Calculated properties

α-cristobalite SiO2(101) with 4.9 single silanols per nm², reaction O-Mn(iPr-amd)* + H2O + H2O → O-Mn(OH)* + HiPr-amd + H2O (co-reactant's ligand exchange; following O-H* + Mn(iPr-amd)2 → O-Mn(iPr-amd)* + HiPr-amd; the grafted Mn is bonded to one O and one OH of the surface; iPr-amd = N,N'-diisopropylacetamidinato), 1.63 nm² cell
functional: r2SCAN+rVV10
TS distance between the H and O atoms that become bonded: 1.28 Å
TS distance between the H and N atoms that become bonded: 1.27 Å
TS distance between the Mn and O atoms that become bonded: 2.12 Å
transition-state interatomic distance of the O–H bond broken in the reaction, smaller of two values: 1.14 Å
R(O-H) in the transition-state geometry, longer of the two bonds broken: 1.24 Å
transition-state interatomic distance of the Mn–N bond broken in the reaction, smaller of two values: 2.14 Å